clean Si(001)-2×1, band of the scissor of SiH2 bonded to two Si (mixed with the scissor of SiH2 bonded to Si; one mode per cell) at the reacting site after the step Si2H6(g) → Si2H5* + H* (at the two atoms of one dimer (bare Si and bare Si)), 2.4 nm² cell by r²SCAN+rVV10 (remark: not checked against measurements; this method's intensities are noisy on Si and Ge, and weak ones by twofold or more; the product may have lower forms) -> infrared intensity (per cell, field normal to the surface) 47 km/mol
Q³ α-cristobalite SiO2(101) surface (4.9 SiOH nm⁻²), band of the O-H stretch of weakly hydrogen-bonded OH bonded to Si (4 modes per cell), 1.6 nm² supercell by GGA-PBEsol (remark: not checked against measurements) -> infrared intensity (per cell, field normal to the surface) 59 km/mol
β-Si3N4(0001) with 6.0 NH2/nm² and 6.0 NH/nm², band of the antisymmetric Si-N stretch of NH bonded to two Si (mixed with the bend of NH bonded to two Si; motion of the slab's own bonds; 9 modes per cell), 1.5 nm² supercell by GGA-PBEsol (remark: not checked against measurements; rough, from few k-points) -> infrared intensity (per cell, summed over both in-plane directions) 2800 km/mol
amorphous Al2O3 with a surface F coverage of 7.2 nm⁻², band of the antisymmetric Al-F stretch of F bonded to two Al (mixed with the motion of the slab's own bonds; one mode per cell), 1.1 nm² supercell by r²SCAN+rVV10 (remark: not checked against measurements; one small patch, and a learned potential made the glass; less sure, as it couples to atoms that were held) -> infrared intensity (per cell, field normal to the surface) 0.9 km/mol